First-principles data

When Ag2 Ba1 Ge2 in I4/mmm is calculated with DFT-r2SCAN, the wavenumber shift per unit pressure of the highest-lying mode is 6.2 cm-1/GPa, the mode Grüneisen parameter γ(ω_max) is 2.00, the minimum mode Grüneisen parameter γ_min (ω ≥ 50 cm-1) is 1.9 and the bulk modulus is 64 GPa.
We ran r2SCAN+rVV10 on Cu2(OH)3Cl in P21/m and found that its vibrational Helmholtz free energy at 50 K is 142 meV per atom, its vibrational Helmholtz free energy at 100 K is 141 meV per atom, its vibrational Helmholtz free energy at 200 K is 132 meV per atom, its vibrational Helmholtz free energy at 298 K is 117 meV per atom, its vibrational Helmholtz free energy at 600 K is 42 meV per atom and its vibrational Helmholtz free energy at 1000 K is -105 meV per atom.